Calculated properties

Compound & System & Method & Remark & Result \\
\hline
3L-WSe2 with AbA/BaB/AbA stacking order & stacking listed bottom to top, anions in uppercase & rev-vdW-DF2 & not checked against measurements & site-averaged electrostatic potential difference φ_2 − φ_1 (layers indexed bottom to top) 9.7 mV; site-averaged electrostatic potential difference φ_3 − φ_2 (layers indexed bottom to top) -9.7 mV \\
a 5-layer stack of BN in Ab Ca Ac Ca Ab stacking & sites lettered from the bottom, anions in capitals & LDA & not checked against measurements & site-averaged electrostatic potential difference φ_2 − φ_1 (layers indexed bottom to top) -128.8 mV; site-averaged electrostatic potential difference φ_3 − φ_2 (layers indexed bottom to top) -2.6 mV; site-averaged electrostatic potential difference φ_4 − φ_3 (layers indexed bottom to top) 2.6 mV; site-averaged electrostatic potential difference φ_5 − φ_4 (layers indexed bottom to top) 128.8 mV \\
a 4-layer stack of WS2 in AbA BcB AbA BaB stacking & sites lettered from the bottom, anions in capitals & optB86b-vdW & not checked against measurements & site-averaged electrostatic potential difference φ_2 − φ_1 (layers indexed bottom to top) -48.9 mV; site-averaged electrostatic potential difference φ_3 − φ_2 (layers indexed bottom to top) 56.4 mV; site-averaged electrostatic potential difference φ_4 − φ_3 (layers indexed bottom to top) -7.4 mV \\
5L MoS2 (AbA BcB AbA CaC AcA) & stacking listed bottom to top, anions in uppercase & HSE06 on r2SCAN+rVV10 geometries & not checked against measurements & site-averaged electrostatic potential difference φ_2 − φ_1 (layers indexed bottom to top) -42.4 mV; site-averaged electrostatic potential difference φ_3 − φ_2 (layers indexed bottom to top) 51.0 mV; site-averaged electrostatic potential difference φ_4 − φ_3 (layers indexed bottom to top) 50.6 mV; site-averaged electrostatic potential difference φ_5 − φ_4 (layers indexed bottom to top) -6.7 mV \\
AbA BaB AbA BaB polytype of 4-layer MoSe2 & stacking listed bottom to top, anions in uppercase & r2SCAN+rVV10 & not checked against measurements & site-averaged electrostatic potential difference φ_2 − φ_1 (layers indexed bottom to top) 7.4 mV; transferred electron density Δn from layer 1 (lower) to layer 2 (upper) -0.09 ×10¹² cm⁻²; site-averaged electrostatic potential difference φ_3 − φ_2 (layers indexed bottom to top) 0.0 mV; transferred electron density Δn from layer 2 (lower) to layer 3 (upper) 0.00 ×10¹² cm⁻²; site-averaged electrostatic potential difference φ_4 − φ_3 (layers indexed bottom to top) -7.4 mV; transferred electron density Δn from layer 3 (lower) to layer 4 (upper) 0.09 ×10¹² cm⁻² \\
6-layer stack of H-MoTe2 in AbA BcB AbA BcB AbA BcB stacking & stacking listed bottom to top, anions in uppercase & LDA & not checked against measurements & site-averaged electrostatic potential difference φ_2 − φ_1 (layers indexed bottom to top) -48.9 mV; site-averaged electrostatic potential difference φ_3 − φ_2 (layers indexed bottom to top) 58.2 mV; site-averaged electrostatic potential difference φ_4 − φ_3 (layers indexed bottom to top) -58.6 mV; site-averaged electrostatic potential difference φ_5 − φ_4 (layers indexed bottom to top) 59.0 mV; site-averaged electrostatic potential difference φ_6 − φ_5 (layers indexed bottom to top) -75.4 mV \\